{"compound": "wurtzite GaN", "space_group": "P63mc", "system": "vacancy of N next to interstitial H, charge +1, spin 1/2, about Cs symmetry, nucleus: Ga with 4 N at 1.94 to 1.95 Å, 3.12 Å from the atom with the most spin, mean of 2 alike", "method": "DD-PBE0 on HSE06 geometries", "remark": "this charge is never the stable one; the sign means little, as η is near 1", "quadrupole coupling eQVzz/h of ⁶⁹Ga [MHz]": 5.29}